Calculations on Ca4Bi6O13 (space group Amm2, no. 38) with r2SCAN yield a hole mass along the b-axis of 0.83 m₀, a hole effective mass along the c axis of 1.9 m₀ and a hole effective mass along a of 2.8 m₀.
Calculations on RbAgPuTe3 (space group Cmcm, no. 63) with r2SCAN+rVV10 yield a hole effective mass along the c axis of 1.0 m₀ and a hole effective mass along a of 1.5 m₀.
With r2SCAN+U, we obtain for V4O3F9 (space group P1, no. 1) a hole mass along the b-axis of 1.5 m₀.
With r2SCAN+rVV10, we obtain for Rb2Ag2ZrSeS3 (space group P1, no. 1) a hole effective mass mh* at 14° to the [110] axis of 0.59 m₀, a hole effective mass mh* at 14° to the [1−10] axis of 0.71 m₀ and a hole effective mass perpendicular to the ab plane of 12 m₀.
Calculations on marcasite-type ruthenium diphosphide with r2SCAN yield a hole mass along the b-axis of 0.31 m₀, a hole effective mass along the c axis of 0.37 m₀ and a hole effective mass along a of 0.38 m₀.
With r2SCAN+rVV10, we obtain for Na2ZnGeBr6 (space group R3, no. 146) an ab-plane hole mass of 6.6 m₀ and a hole effective mass along the c axis of 3.7 m₀.
With r2SCAN+rVV10, we obtain for C12H15N7O2 (space group P21/m, no. 11) a hole mass along the b-axis of 2.4 m₀ and a hole effective mass along a of 12 m₀.
Calculations on tetragonal iron chromite with r2SCAN+U yield an ab-plane hole mass of 4.9 m₀ and a hole effective mass along the c axis of 22 m₀.
Calculations on Pd(O2)F2 (space group P-1) with r2SCAN+rVV10 yield a hole effective mass mh* at 7° to the [01−1] axis of 3.1 m₀, a hole effective mass mh* at 19° to the [1−1−1] axis of 5.2 m₀ and a mh* (23° from a) of 18 m₀.
With r2SCAN, we obtain for LiSbTeO6 (space group P-31c) an ab-plane hole mass of 9.1 m₀ and a hole effective mass along the c axis of 1.9 m₀.
With r2SCAN, we obtain for α-copper molybdate a mh* (16° from b*) of 11 m₀, a mh* (16° from a) of 24 m₀ and a hole band mass in a direction inclined at 13° to [001] of 38 m₀.
With r2SCAN, we obtain for NaGaUO5 (space group C2/c, no. 15) a hole band mass in a direction inclined at 9° to [001] of 1.5 m₀, a hole mass along the b-axis of 2.5 m₀ and a mh* (9° from a*) of 5.1 m₀.
Calculations on NaTl2NbSe4 (space group I-4, no. 82) with r2SCAN+rVV10 yield an ab-plane hole mass of 2.6 m₀ and a hole effective mass along the c axis of 4.1 m₀.
With r2SCAN+rVV10, we obtain for C14H9Cu2N5S2 (space group P21) a mh* (2° from a) of 0.93 m₀, a hole effective mass at 2° from the c* axis of 10 m₀ and a hole mass along the b-axis of 13 m₀.
Calculations on Na4AlCr3O8 (space group R-3m, no. 166) with r2SCAN+U yield an ab-plane hole mass of 4.3 m₀ and a hole effective mass along the c axis of 7.9 m₀.
Calculations on Rb2KTlF6 (space group C2/m, no. 12) with r2SCAN yield a mh* (6° from a*) of 4.9 m₀, a hole mass along the b-axis of 6.8 m₀ and a hole band mass in a direction inclined at 6° to [001] of 7.8 m₀.
With r2SCAN+rVV10, we obtain for ZnSbI (space group Cmcm, no. 63) a hole effective mass along a of 0.12 m₀, a hole mass along the b-axis of 1.1 m₀ and a hole effective mass along the c axis of 1.6 m₀.
Calculations on C6H14Cl2CuN6O4 (space group P21/c, no. 14) with r2SCAN+rVV10 yield a hole effective mass perpendicular to the ab plane of 8.1 m₀, a hole mass along the b-axis of 16 m₀ and a hole effective mass along a of 21 m₀.
Calculations on Na2Ce(CO3)(PO4) (space group P21/m, no. 11) with r2SCAN+U yield a hole effective mass along a of 21 m₀.
Calculations on Ba3HfNb4O15 (space group P4bm, no. 100) with r2SCAN yield a hole effective mass along the c axis of 0.27 m₀.
Calculations on Zn3GaB6PO12 (space group R3m, no. 160) with r2SCAN yield an ab-plane hole mass of 2.5 m₀ and a hole effective mass along the c axis of 16 m₀.
Calculations on Bi3FeO7 (space group P21, no. 4) with r2SCAN+U yield a hole band mass in a direction inclined at 5° to [001] of 1.1 m₀, a hole mass along the b-axis of 1.1 m₀ and a mh* (5° from a*) of 8.1 m₀.
Calculations on SrAg2TeO6 (space group P21/c, no. 14) with r2SCAN yield a hole effective mass mh* at 8° to the [10−1] axis of 0.98 m₀, a hole mass along the b-axis of 4.2 m₀ and a hole effective mass mh* at 28° to the [101] axis of 7.0 m₀.
Calculations on NaCu2O2 (space group Pnma, no. 62) with r2SCAN yield a hole mass along the b-axis of 1.3 m₀ and a hole effective mass along a of 2.3 m₀.
With r2SCAN+U, we obtain for Rb2CoF4 (space group I4/mmm, no. 139) an ab-plane hole mass of 18 m₀.
Calculations on MgV4O8F4 (space group P1, no. 1) with r2SCAN+U yield a hole effective mass mh* at 5° to the [1−10] axis of 5.2 m₀.
With r2SCAN+rVV10, we obtain for CdIn2Br2Cl2 (space group C2/m, no. 12) a mh* (2° from a) of 0.78 m₀, a hole mass along the b-axis of 1.4 m₀ and a hole effective mass at 2° from the c* axis of 10 m₀.
Calculations on KZr2(AsO4)3 (space group R-3c, no. 167) with r2SCAN yield an ab-plane hole mass of 1.9 m₀ and a hole effective mass along the c axis of 6.7 m₀.
With r2SCAN, we obtain for DyCuS2 (space group Pnma, no. 62) a hole mass along the b-axis of 0.67 m₀, a hole effective mass along the c axis of 1.4 m₀ and a hole effective mass along a of 2.2 m₀.
With r2SCAN+rVV10, we obtain for AmI2 (space group P21/c) a hole mass along the b-axis of 13 m₀, a hole effective mass mh* at 4° to the [10−1] axis of 13 m₀ and a hole effective mass mh* at 7° to the [101] axis of 22 m₀.
With r2SCAN, we obtain for Hg2RhF8 (space group P-1, no. 2) a hole effective mass mh* at 21° to the [110] axis of 26 m₀.
With r2SCAN+rVV10, we obtain for CsTlAgCl3 (space group P21/m, no. 11) a hole effective mass mh* at 2° to the [101] axis of 2.2 m₀, a hole mass along the b-axis of 6.4 m₀ and a hole effective mass along [10−1] of 27 m₀.